First-principles data

(101̄0) ordered Hg₀.₅Cd₀.₅S surface (space group P6₃mc, No. 186), 3.6 Å thin film by DFT (PBEsol) => E_surf 0.3 J m⁻²
CoPtSi2 (space group Pmc21), (010) surface, 11.8 Å film by DFT (LDA) (remark: doubtful: it includes the strain energy of another functional's geometry) => E_surf 2.6 J m⁻²
galena (PbS) (space group Fm-3m), (001) surface, 8.9 Å film by DFT (PBEsol) => E_surf 0.3 J m⁻²
(001) orthorhombic PtSi surface (space group Pnma, No. 62), 11.9 Å thin film by MACE-MPA-0 (machine-learned potential) => E_surf 1.4 J m⁻²
(112̄0) In₃PSb₂ surface (space group P3m1, No. 156), 9.1 Å thin film by PBE+D3 (remark: doubtful: it includes the strain energy of another functional's geometry) => E_surf 0.5 J m⁻²
(112̄0) MgMnMo₂N₄ surface (space group P3̄m1, No. 164), 4.3 Å thin film by SevenNet-l3i5 (machine-learned potential) => E_surf 1.8 J m⁻²
(112̄0) CSi₃ surface (space group P3m1, No. 156), 6.8 Å thin film by DFT (PBEsol) => E_surf 0.8 J m⁻²
(112̄0) WAlN₂ surface (space group P3m1, No. 156), 4.5 Å thin film by AM05 (remark: doubtful: it includes the strain energy of another functional's geometry) => E_surf 1.8 J m⁻²
(112̄0) GeSiCSn surface (space group P3m1, No. 156), 3.7 Å thin film by SevenNet-l3i5 (machine-learned potential) => E_surf 0.8 J m⁻²
(001) Ta₂NbC₃ surface (space group I4/mmm, No. 139), 13.3 Å thin film by PET-OMAD-S (machine-learned potential) => E_surf 1.5 J m⁻²
(100) YSc₂InN₄ surface (space group I4/mmm, No. 139), 11.6 Å thin film by RPBE (remark: doubtful: it includes the strain energy of another functional's geometry) => E_surf 0.7 J m⁻²
(100) BiNbTe₄ surface (space group Pmn2₁, No. 31), 3.8 Å thin film by DFT (PBE) (remark: doubtful: it includes the strain energy of another functional's geometry) => E_surf 0.1 J m⁻²